Formula & Space group & System & Theory & Calculated band gap [eV] \\
\hline
RbI$_2$ & I4/mmm, #139 & - & PBEsol & 1.62 \\
CuIrCa$_4$ & C2/c, #15 & (001) facet, film 8.0 angstroms in thickness & vdW-DF3-opt1 & 0.00 \\
Zr$_3$Se$_2$ & Fmmm, #69 & - & r²SCAN+rVV10 & 0.00 \\
Ta$_3$HfSiGe & C2, #5 & - & r²SCAN & 0.00 \\
Hg$_5$Mn$_2$ & - & (100)-oriented film, thickness ≈ 10 Å, Au substituted for the outermost Hg & HSE06 & 0.00 \\
RhBaGe$_3$ & I4mm, #107 & - & PBEsol & 0.00 \\
Mo$_4$Ta$_5$Hf & P4/mmm, #123 & (101) facet, film 6.3 angstroms in thickness & PBEsol & 0.00 \\
SnAlBaH & P3m1, #156 & (11$\bar{2}$0) facet, film 9.1 angstroms in thickness & PBEsol & 0.39 \\